First-principles data

r²SCAN gives Sn4Ge2S3Te3 [P2/m] (at 1.5 GPa) an atomic volume of 26.4 Å^3/atom.

HSE06+D3(BJ) predicts that HfTiZr2Te8 [C2] has a calculated bandgap of 0.00 eV.

PBEsol gives Ta2W9Mo [P-3m1, No. 164] (+1.6% biaxial strain in the (11-20) plane) an atomic volume of 16.2 Å^3/atom.

PET-OMat-S (machine-learned potential) gives Rb4PtAs2 [R-3m] (at 1.5 GPa) an atomic volume of 37.8 Å^3/atom.

PBEsol predicts that YAgAl [Pnma, No. 62] (remark: without LO-TO splitting) has a highest-frequency Γ mode without LO–TO splitting of 287 cm^-1.

MACE-MPA-0 (machine-learned potential) predicts that SrCaLa2Ag2Se6 [Pm] has an atomic volume of 27.6 Å^3/atom.

HSE06 predicts that Fe6Ga2N [P4/mmm, No. 123] has a net magnetization of 1.36 μ_B/atom.

MACE-MPA-0 (machine-learned potential) gives Pb2Mn2STe3 [C2/m, No. 12] (remark: not the ground state) a lowest ω_opt(Γ) (< 0 if imaginary) of -121.7 cm^-1.